First-principles data

low-cristobalite SiO₂(101) with 4.9 single silanol groups per square nanometre, reaction O-Si(nPr)Cl2* + H2O → O-SiCl2(OH)* + C3H8 (co-reactant's ligand exchange; following O-H* + Si(nPr)Cl3 → O-Si(nPr)Cl2* + HCl; the grafted Si is bonded to one O of the surface), 1.63 nm² cell by transition-state theory on r²SCAN+rVV10 (remark: this method missed its lab check on barriers; a higher saddle may lie on the way) -> log₁₀ of the first-order rate constant for reaction from the adsorbed state, in s⁻¹, at 300 °C -6.8, log₁₀ of the first-order rate constant for reaction from the adsorbed state, in s⁻¹, at 400 °C -4.1
otherwise H-covered 4H-SiC(000-1), reaction SiH2Cl* + H* → SiH2* + HCl(g) (elimination from an adsorbed fragment; the group's Cl leaves with the other site's H, and its Si atom bonds to that site) at two neighbouring top atoms (C-SiH2Cl and C-H), 0.98 nm² cell by transition-state theory on r²SCAN+rVV10 (remark: not checked against measurements) -> log_10 of the elementary rate constant k in s⁻¹ for passage over the barrier at T = 1100 °C 2.7, log_10 of the elementary rate constant k in s⁻¹ for passage over the barrier at T = 1350 °C 4.3, log_10 of the elementary rate constant k in s⁻¹ for passage over the barrier at T = 1600 °C 5.5
H-covered Ge(111) with one adatom bound to each topmost Ge, etch step (*Ge)3GeH + HF(g) + H2O(g) → (*Ge)3GeF + H2(g) + H2O(g) (HF replacing H, with H2O as the proton's relay), 1.25 nm² cell by transition-state theory on HSE06-D3(BJ)//r²SCAN+rVV10 with a CCSD(T) cluster correction (remark: r2SCAN+rVV10 missed its lab check on barriers) -> base-10 logarithm of the first-order rate constant in s⁻¹ for reaction of the adsorbed reactant at 25 °C -19.7, base-10 logarithm of the first-order rate constant in s⁻¹ for reaction of the adsorbed reactant at 250 °C -6.7, base-10 logarithm of the first-order rate constant in s⁻¹ for reaction of the adsorbed reactant at 600 °C 0.1
H-covered Ge(110) surface, apart from the reacting sites, reaction CH3* + H* → CH4(g) (recombinative desorption) at two bonded surface atoms (Ge-CH3 and Sn-H), 1.36 nm² cell by transition-state theory on RPBE//r²SCAN+rVV10 (remark: r2SCAN+rVV10 missed its lab check on barriers; a higher saddle may lie on the way; the surface rearranged as it relaxed) -> log10 of the rate coefficient for crossing the barrier, in s⁻¹, at 300 °C -2.9, log10 of the rate coefficient for crossing the barrier, in s⁻¹, at 400 °C -0.4, log10 of the rate coefficient for crossing the barrier, in s⁻¹, at 500 °C 1.4